Calculated properties

With r²SCAN+rVV10, we obtain for a hexagonal wurtzite Ga$_{0.67}$Sc$_{0.33}$N(0001) slab between the C-terminated (111) surfaces of two TaC electrodes shorted together (8-cation-layer film, minority cations ordered in zigzag chains, rocksalt TaC electrodes strained to the film lattice, monodomain with sharp interfaces, at the contact where P points away from the electrode) (remark: not checked against measurements) a distance between the film's outermost cation plane and the first electrode plane of 1.88 Å, an intralayer buckling of the electrode's 1st layer of 0.04 Å, a Q$_{Bader}$/A of the electrode's nearer half of 2.02 e/nm², an average net charge on the film's outermost nitrogen atoms from Bader analysis of -1.47 e and a z(outermost N) − z(outermost cations) in the film (z pointing outward) of 0.49 Å. Calculations on a short-circuited Mo(110)/ZrO$_2$(001)/Mo(110) capacitor with a polar Pca2_1 film (8 cation planes thick, bcc Mo strained to fit the film, abrupt single-domain model, polarization counted from cubic fluorite, with 1/2 O removed and 1/2 N added for each outermost cation at its top interface, polarized away from the top interface, at the interface that the polarization points toward) with r²SCAN+rVV10 (remark: not checked against measurements; the film reconstructed here) yield a distance between the film's outermost cation plane and the first electrode plane of 2.54 Å, an intralayer buckling of the electrode's 1st layer of 0.42 Å, a Q$_{Bader}$/A of the electrode's nearer half of 0.50 e/nm², an average net charge on the film's outermost oxygen atoms from Bader analysis of -1.26 e and a z(outermost O) − z(outermost cations) in the film (z pointing outward) of 1.26 Å. Calculations on a shorted capacitor of wurtzite Al0.67Sc0.33N (0001) between Ti-ended TiN(111) electrodes (8 cation planes thick, ordered alloy with zigzag chains of the rarer cation, rock-salt TiN strained to fit the film, single domain, with In in place of all the outermost cations at its top interface, polarized away from the top interface, at the interface that the polarization points away from) with r²SCAN+rVV10 (remark: not checked against measurements; the electrode is strained by up to 5.6%; an interface reacted) yield a distance between the film's outermost cation plane and the first electrode plane of 3.28 Å, an intralayer buckling of the electrode's 1st layer of 0.14 Å, a Q$_{Bader}$/A of the electrode's nearer half of 12.91 e/nm², an average net charge on the film's outermost nitrogen atoms from Bader analysis of -1.48 e and a z(outermost N) − z(outermost cations) in the film (z pointing outward) of 2.22 Å. Calculations on a short-circuited metal-insulator-metal stack (metal: Ta(110), insulator: wurtzite Ga$_{0.67}$Sc$_{0.33}$N(0001)) (8 cation planes thick, ordered alloy with zigzag chains of the rarer cation, bcc Ta strained to fit the film, single domain, at the interface that the polarization points away from) with r²SCAN+rVV10 (remark: not checked against measurements; the electrode is strained by up to 6.4%; an interface reacted) yield a distance between the film's outermost cation plane and the first electrode plane of 2.29 Å, an intralayer buckling of the electrode's 1st layer of 0.30 Å, a Q$_{Bader}$/A of the electrode's nearer half of 11.73 e/nm², an average net charge on the film's outermost nitrogen atoms from Bader analysis of -1.70 e and a z(outermost N) − z(outermost cations) in the film (z pointing outward) of 3.34 Å.